First-principles data

crystal  case  method  remark  minimum pseudocubic lattice parameter [angstrom]  intermediate edge length of the pseudocubic cell [angstrom]  longest edge of the pseudocubic cell [angstrom]
antipolar orthorhombic Pbca ZrO2 with a zinc cation fraction of 3.12% and a compensating oxygen-vacancy concentration of 1.56% of O sites  εxx = εyy = -2% referred to the polar phase's (111) plane, this phase's own lowest-energy orientation, one SQS realization, Zr31ZnO63  r²SCAN+rVV10  not checked against measurements  5.005  5.062  5.220
tetragonal (P42/nmc) HfO2 with Mg on 3.12% of the cation sites, compensating vacancies on 1.56% of the O sites and uncompensated vacancies on 1.56% of the O sites  stress-free, one quasi-random Hf31MgO62 cell  LDA  not checked against measurements; the atoms moved further after the cell was relaxed, which leaves some stress  5.004  5.006  5.095
centrosymmetric orthorhombic (Pbcn) HfO2 with Sc dopants on 6.25% and Mo dopants on 3.12% of the metal sites  cell and ions relaxed to zero stress, single Hf29Sc2MoO64 SQS cell  r2SCAN  not checked against measurements  4.894  5.215  5.739
(La, Cl)-codoped Hf0.5Zr0.5O2 in the antipolar Pbca structure (6.25% cation and 3.12% anion substitution, respectively)  cell and ions relaxed to zero stress, single Hf15Zr15La2O62Cl2 SQS cell  r²SCAN+rVV10  not checked against measurements  5.077  5.133  5.306
antipolar Pbca phase of Hf0.5Zr0.5O2  εxx = εyy = -3% referred to the polar phase's (101) plane, this phase's own lowest-energy orientation, one SQS realization, Hf16Zr16O64  PBEsol  not checked against measurements  4.883  5.042  5.228
Hf0.5Zr0.5O2, tetragonal, S.G. P42/nmc, cation sites 6.25% Sr and 12.5% Nb  cell and ions relaxed to zero stress, single Hf13Zr13Nb4Sr2O64 SQS cell  HSE06  not checked against measurements; the tetragonal cell is distorted, and is tetragonal only on average  5.087  5.112  5.339
lutetium-doped Hf0.5Zr0.5O2 in the polar Pca2_1 phase, Lu on 6.25% of cation sites with compensating V_O on 1.56% of O sites  εxx = εyy = +2% referred to the polar phase's (111) plane, this phase's own lowest-energy orientation, one SQS realization, Hf15Zr15Lu2O63  r²SCAN+rVV10  not checked against measurements  5.092  5.121  5.297
gadolinium-doped HfO2 in the polar Pca2_1 phase, Gd on 6.25% of cation sites with compensating V_O on 1.56% of O sites  εxx = εyy = +1% referred to the polar phase's (111) plane, this phase's own lowest-energy orientation, one SQS realization, Hf30Gd2O63  r²SCAN+rVV10  not checked against measurements  5.059  5.096  5.269